{"formula": "orthorhombic silicon disulfide", "case": "+3% [100] uniaxial strain", "xc": "HSE06+D3", "theoretical smallest valence-to-conduction band gap at the same k-point [eV]": 4.470}
{"formula": "SnSi11", "sg": "P-4m2", "case": "on the lattice of GeSi11", "xc": "HSEsol", "theoretical smallest valence-to-conduction band gap at the same k-point [eV]": 0.719}
{"formula": "Ga2AlSb3", "sg": "C2221", "xc": "GW (G0W0 from r2SCAN)", "theoretical smallest valence-to-conduction band gap at the same k-point [eV]": 1.311}
{"formula": "GeSi₃", "sg": "Cmcm, orthorhombic", "case": "biaxially strained by -2.25% in the (001) plane, cell otherwise fixed", "xc": "r2SCAN0", "theoretical smallest valence-to-conduction band gap at the same k-point [eV]": 1.665}
{"formula": "fergusonite lutetium tantalate", "sg": "C2/c, monoclinic", "case": "-0.5% [001] uniaxial strain", "xc": "HISS", "theoretical smallest valence-to-conduction band gap at the same k-point [eV]": 6.715}
{"formula": "MgLa2GeO6", "sg": "R-3", "case": "at 10 GPa", "xc": "PBE0", "theoretical smallest valence-to-conduction band gap at the same k-point [eV]": 6.896}
{"formula": "LiTiPdIn", "sg": "F-43m", "xc": "SCAN", "theoretical smallest valence-to-conduction band gap at the same k-point [eV]": 1.165}
{"formula": "Sn₂Li₂TlCsS₄", "sg": "Cm, monoclinic", "xc": "PBE0", "remark": "doubtful: it relaxed to a cell whose proportions differ from the given one's by over 8%", "theoretical smallest valence-to-conduction band gap at the same k-point [eV]": 2.678}
{"formula": "PdCs₂C₂", "sg": "P3̄m1, trigonal", "xc": "r²SCAN", "theoretical smallest valence-to-conduction band gap at the same k-point [eV]": 1.893}
{"formula": "Zn4Si3GeN8", "sg": "P1", "case": "at 3 GPa", "xc": "HSE", "theoretical smallest valence-to-conduction band gap at the same k-point [eV]": 4.735}
{"formula": "TiZrMgO₅", "sg": "Cmc2₁, orthorhombic", "xc": "TASK", "theoretical smallest valence-to-conduction band gap at the same k-point [eV]": 4.284}
{"formula": "AlGa₄N₅", "sg": "I4̄m2, tetragonal", "case": "at p = 8 GPa", "measured": "Al0.2Ga0.8N (alloy, P63mc): optical gap = 3.88 eV (film, n-type, on sapphire, from transmission cut-off near 320 nm, nominal composition, optical transmission)", "xc": "GGA-PBEsol", "theoretical smallest valence-to-conduction band gap at the same k-point [eV]": 2.360}
{"formula": "strontium peroxide", "sg": "Cmcm, orthorhombic", "case": "lattice fixed to that of CaO₂", "xc": "HSE", "theoretical smallest valence-to-conduction band gap at the same k-point [eV]": 5.150}
{"formula": "CaSrI₄", "sg": "Cmmm, orthorhombic", "xc": "ωB97X", "theoretical smallest valence-to-conduction band gap at the same k-point [eV]": 8.944}
{"formula": "pseudowollastonite-type strontium metasilicate", "xc": "GW (G0W0 from PBEsol)", "theoretical smallest valence-to-conduction band gap at the same k-point [eV]": 7.126}
{"formula": "ZnN₆", "sg": "C2, monoclinic", "case": "under biaxial strain of -0.8% in the (001) plane", "xc": "optB88-vdW", "theoretical smallest valence-to-conduction band gap at the same k-point [eV]": 3.589}
{"formula": "LiSc2BiO6", "sg": "R3", "case": "at 8 GPa", "xc": "HSE", "theoretical smallest valence-to-conduction band gap at the same k-point [eV]": 3.955}
{"formula": "SnZnLiNaSe₄", "sg": "Pc, monoclinic", "xc": "HSE", "theoretical smallest valence-to-conduction band gap at the same k-point [eV]": 2.503, "direction-averaged hole mass mh (harmonic mean) [mₑ]": 0.587}
{"formula": "ilmenite-type LN", "sg": "R3̄, rhombohedral", "case": "+1.5% [11̄00]/[112̄0] shear strain", "measured": "unstrained LiNbO3 (R3c): smallest direct gap = 4.3 eV (single crystal, 298 K, direct transition)", "xc": "HSE", "theoretical smallest valence-to-conduction band gap at the same k-point [eV]": 5.567, "energy relative to the unstrained structure [meV/atom]": 0.452, "σ_shear [GPa]": 0.869}
{"formula": "Ga₃AsP₂", "sg": "Cmc2₁, orthorhombic", "xc": "HSE", "theoretical smallest valence-to-conduction band gap at the same k-point [eV]": 1.835}
{"formula": "Ag₂SrS₂", "sg": "I4₁/amd, tetragonal", "case": "+1% [110] uniaxial strain", "xc": "HSE", "theoretical smallest valence-to-conduction band gap at the same k-point [eV]": 3.047, "energy relative to the unstrained structure [meV/atom]": 0.255, "σ_uniaxial (tensile > 0) [GPa]": 0.335}
{"formula": "LiCsGeF₆", "sg": "P312, trigonal", "case": "under biaxial strain of +3% in the (0001) plane", "xc": "HISS", "theoretical smallest valence-to-conduction band gap at the same k-point [eV]": 9.627, "energy relative to the unstrained structure [meV/atom]": 4.584, "avg. in-plane stress (+ = tension) [GPa]": 1.372}
{"formula": "cesium dititanate", "sg": "C2/m, monoclinic", "xc": "HSE", "theoretical smallest valence-to-conduction band gap at the same k-point [eV]": 5.173}
{"formula": "Na₄K₃RbS₄", "sg": "I4mm, tetragonal", "xc": "HSE", "theoretical smallest valence-to-conduction band gap at the same k-point [eV]": 3.524}